Computed values

crystal; symmetry; case; functional; remark; result
Cl-covered Si(100)-p(2×1) with all dimers doubly occupied (one Cl per dimer Si); -; "surface Cl atom (bonded to Sn of the adsorbate; 0.3 Å below the adsorbate-free surface's top heavy atom) beside reacted Sn(NMe2)4 (split into C4H12Cl2N2Sn (with Cl2 from the slab, with no bond to the surface) and 2 × C2H6N (on Si)), adsorption density 0.85 nm⁻²"; r²SCAN on r²SCAN+rVV10 geometries; other products may be lower; "Bader charge of Cl (ground state) -0.58 e; Bader charge of Cl (with the core hole, counting its charge) 0.02 e"
zinc-blende SiGe; F-43m; vacancy of Ge next to a vacancy of Si, an ordered alloy, charge -1, spin 1/2, about C1 symmetry, nucleus: Ge with 3 Si at 2.41 to 2.49 Å, 3.61 Å from the atom with the most spin; r²SCAN on HSE06 geometries; "the ground state is unsure; sensitive to the k-mesh; rough, as it's sensitive to the k-mesh; the isotropic part lacks core polarization"; "isotropic ⁷³Ge hyperfine coupling a -165 MHz; axial ⁷³Ge hyperfine coupling b (A∥ = a + 2b) -8.01 MHz"
In single atom + V_S(top) + V_S(bottom), same column, in free-standing 1H-MoS₂ monolayer; -; -; RPBE on r²SCAN+rVV10 geometries; not checked against measurements; barrier to pass through the sheet from where it lands 4.92 eV
polar orthorhombic (Pca21) ZrO₂ with In on 6.25% of the cation sites and compensating vacancies on 1.56% of the O sites; -; unstressed, one Zr₃₀In₂O₆₃ special quasi-random structure, single-domain, long axis labelled 1, positive 3 along the polarization relative to the fluorite parent phase; DFT (LDA); not checked against measurements; "piezoelectric constant d33 -2.8 pm/V; piezoelectric constant d31 -0.5 pm/V; piezoelectric constant d32 -2.6 pm/V; piezoelectric constant d15 -0.9 pm/V; piezoelectric constant d24 9.3 pm/V; piezoelectric constant d33,f of a clamped film (along c) -3.92 pm/V"
a single Hf adatom on Ta(110); -; -; transition-state theory on PBEsol with r²SCAN+rVV10's prefactor; the same calculation in r2SCAN+rVV10 missed its lab check on barriers; "rate per path of hopping in the easiest direction (25 °C) 950000 s⁻¹; rate per path of hopping in the easiest direction (100 °C) 1.7e+07 s⁻¹; rate per path of hopping in the easiest direction (250 °C) 4.6e+08 s⁻¹; rate per path of hopping in the easiest direction (400 °C) 2.8e+09 s⁻¹"
Cu; Fm-3m; B-H pair (interstitial B and interstitial H), 108-site supercell, 5.08 Å apart, sharing no host neighbours, B beside 6 Cu, H beside 6 Cu; PBEsol on rescaled r²SCAN geometries; "not checked against measurements; the lone B has another site of nearly the same energy"; binding energy (positive if they attract) -0.003 eV
oxygen vacancy in amorphous mixed In–Zn oxide, metal ratio In:Zn = 5:1; -; -; DFT-r2SCAN; "a learned potential made the glass; not checked against measurements"; standard deviation over samples of the long-range migration barrier from the deepest site (charge +2) 0.16 eV
F-containing a-HfO₂ after O → 2 F exchange at 2.5 O/nm² (rearranged structure); -; surface area of 1.20 nm² per cell; rev-vdW-DF2//r²SCAN+rVV10; "a rebuilt layer, which a real surface needn't reach; one patch of a glass that a learned potential made; the slab may be too thin"; shift of the vacuum level from the unmodified surface (against the potential deep in the slab) 0.40 eV
amorphous-phase InGaZnO₄; -; O atom (neighbours Ga at 1.88 Å (which has 5 O), Zn at 2.08 Å (4 O), In at 2.12 Å (5 O), Zn at 2.44 Å (5 O)), defect-free quenched configuration #7; r²SCAN ΔSCF; "not checked against measurements; a learned potential made the glass"; core-level O 1s binding-energy shift (relative to its element's mean in the defect-free film) -0.37 eV
monoclinic (P21/c) Hf0.5Zr0.5O2 with Ti on 6.25% of the cation sites; -; clamped to the polar phase's (001) plane at 0% biaxial strain, in its own lowest orientation, one quasi-random Hf15Zr15Ti2O64 cell; HSE06 on r²SCAN+rVV10 geometries; not checked against measurements; "highest filled level relative to the polar Pca21 film's (aligned at the anions) -0.06 eV; lowest empty level relative to the polar Pca21 film's (aligned at the anions) 0.00 eV"
cleavage of surface-bound AlCl into adsorbed Al and Cl atoms on the Al-terminated (100) facet of RuAl; -; -; harmonic transition-state theory on RPBE//rev-vdW-DF2; -; "log10 of the forward rate constant in s⁻¹ (200 °C) 10.2; log10 of the forward rate constant in s⁻¹ (300 °C) 10.6; log10 of the forward rate constant in s⁻¹ (400 °C) 10.9; log10 of the backward rate constant in s⁻¹ (300 °C, per site at unit coverages) 8.5; log10 of the reaction probability per collision from the gas (300 °C) 0.0"
bare (010) surface of NiSi (space group Pnma, b < a and b < c); -; "Cl atom (in BCl2; bonded to B, and to Ni of the surface) of reacted BCl3 (split into BCl2 (on Ni and Si) and Cl (on Si)), adsorption density 0.89 nm⁻²"; r²SCAN+rVV10; "the thin slab distorts; the surface is metastable, as it has a lower form; other products may be lower"; "bond length Cl-B 1.90 Å; bond length Cl-Ni (to the surface) 2.40 Å; height above the adsorbate-free surface's top heavy atom 2.2 Å"
amorphous InGaZnO_x (In/Ga/Zn molar ratio 1/1/2); -; "O atom (neighbours In at 2.03 Å (which has 5 O), In at 2.06 Å (4 O), Zn at 2.06 Å (5 O); 3.49 Å from the defect) at an O vacancy holding one H (charge 0; as H on metal; the missing O was bonded to 1 In and 2 Zn; nearest metals Zn at 1.8 Å, Zn at 2.2 Å, Zn at 2.8 Å, In at 3.0 Å and Zn at 3.3 Å)"; LAK on r²SCAN geometries; "not checked against measurements; a learned potential made the glass; it may ionize in a larger cell; this form is never the stable one in HSE06"; "isotropic ¹⁷O hyperfine coupling -75.0 MHz; principal ¹⁷O hyperfine value (smallest in size) -59.0 MHz; principal ¹⁷O hyperfine value (middle in size) -60.0 MHz; principal ¹⁷O hyperfine value (largest in size) -106 MHz"
N2H4 adsorbed on amorphous Al2O3 with 7.2 F per nm²; -; coverage 0.90 per nm², intact; r²SCAN+rVV10; "one small patch, and a learned potential made the glass; the surface is metastable, as it has a lower form"; "shortest bond from adsorbate N to surface Al 2.02 Å; largest change in N-N bond length on adsorption 0.013 Å; largest change in N-H bond length on adsorption 0.007 Å"
α-As2Te3; C2/m; Si on Te's site, on the 4i site with 3 As neighbours at a mean 2.82 Å; DFT-HSE06; "a lower state may be missing; spin-orbit coupling matters here, and is left out; this method missed its lab check"; "transition level above valence band (0/-2) 0.30 eV; transition level below conduction band (0/-2) 0.46 eV"
molybdenum; Im3̄m; kink in a ledge lying along [001] on the (110) surface plane, from the unreconstructed (10 5 1̄) vicinal surface, kink spacing 7.8 Å, terrace width 6.6 Å; DFT-PBEsol; "the same calculation in r2SCAN+rVV10 missed its lab check; not converged with the slab's thickness or the k-mesh; negative in at least one functional, perhaps from numerical error or the kinks' interaction"; kink formation energy -6 meV
defect complex of an oxygen vacancy and an added nitrogen atom near the a-Al₂O₃/a-InGa₃Zn₂O₈ heterointerface; -; d_int = 1.1 Å (in a-InGa₃Zn₂O₈, from interface #1); HISS; "one site in one model; a lower structure may be missing; not checked against measurements"; binding energy (positive if bound) relative to a free N atom (Fermi level at the CBM of amorphous InGa3Zn2O8) 5.41 eV
an antiparallel bilayer of H-WTe2 on H-MoTe2 in AbA CbC stacking; -; sites lettered from the bottom, anions in capitals, strained to a common lattice; optB86b-vdW; not checked against measurements; "valence band maximum relative to the vacuum above -4.856 eV; conduction band minimum relative to the vacuum above -3.863 eV"
zinc-blende InP; F-43m; La on In's site, neutral, 1e20 defects/cm³; r²SCAN + T-matrix and Boltzmann transport; this method missed its lab check; "mean phonon-defect scattering rate (0.5 THz) 0.36 ns⁻¹; mean phonon-defect scattering rate (1 THz) 28 ns⁻¹; mean phonon-defect scattering rate (1.5 THz) 88 ns⁻¹; mean phonon-defect scattering rate (2 THz) 56 ns⁻¹; mean phonon-defect scattering rate (3 THz) 28 ns⁻¹"
an O vacancy near the interface of amorphous Al2O3 on β-Ga2O3(-201); -; 5.0 Å into the amorphous Al2O3 from interface 1, total charge 0, reaction: the O vacancy + H2 → 2 H on its cations; DFT-HSE06; "one path at one site in one model; not checked against measurements"; energy of the final state relative to the neutral site alone and H2 in the gas -0.22 eV
amorphous InGaZnO_x (In/Ga/Zn molar ratio 1/2/1); -; "O atom (bonded to 1 In, 2 Ga and 1 Zn; to 1 In and 2 Ga without the defect; 3.95 Å from the defect) at an O vacancy holding one H (charge +1; as H on metal; the missing O was bonded to 1 In, 1 Ga and 1 Zn; nearest metals Ga at 1.7 Å, Zn at 1.9 Å, In at 2.9 Å, Zn at 3.5 Å and Ga at 3.5 Å)"; LAK on r²SCAN geometries; "such values missed their lab check; a learned potential made the glass; includes a lasting rearrangement of the glass"; quadrupole coupling C_Q of ¹⁷O 3.87 MHz
hafnon (hafnium(IV) silicate); -; P-H pair (P_Si–Hᵢ), charge -2, C1 symmetry, local vibrational mode: the highest of 2, mainly a stretch of Si-H; DFT-r2SCAN; "the structure may be metastable in r2SCAN; rough, as the stretch pulls hard on its neighbours"; "isotope shift of the harmonic wavenumber (D in place of the defect's H) -579.3 cm-1; harmonic H/D wavenumber ratio (D in place of the defect's H) 1.391"
the gas-phase dissociative ionization e⁻ + Si(nPr)(OMe)2 → Si(OMe)2⁺ + nPr + 2 e⁻; -; -; PBE0-D3(BJ)//ωB97X-D3(BJ); not checked against measurements; thermochemical threshold energy at 0 K 10.07 eV
Co1 Ga3; P4₂/mnm; after r2SCAN structural relaxation; HSE06 + Boltzmann transport with a constant relaxation time; "the same calculation in r2SCAN missed its lab check on Hall coefficients for a constant mean free path; the mean Hall coefficient's sign depends on the scattering that is assumed"; "ordinary weak-field Hall coefficient at 295 K (negative if electron-like) (field along a) 3.24 ×10⁻¹⁰ m³/C; ordinary weak-field Hall coefficient at 295 K (negative if electron-like) (field along c) -9.46 ×10⁻¹⁰ m³/C; ordinary weak-field Hall coefficient at 295 K (negative if electron-like) (averaged over directions) -0.993 ×10⁻¹⁰ m³/C"